DFT results

Cs2HgGeTe4 in I-42m by r²SCAN+rVV10 -> V/N 37.8 Å^3/atom
Ca1 Mn1 O6 Tc2 in R3 by HSE06 hybrid DFT -> calculated band-gap energy 2.55 eV
K3 P1 in P-3c1 by r2SCAN meta-GGA -> heat of formation -0.35 eV/atom
antiperovskite Ca3SnO, (110) face, terminated at a different atomic plane by DFT (PBE) -> surface formation energy 1.22 J m⁻²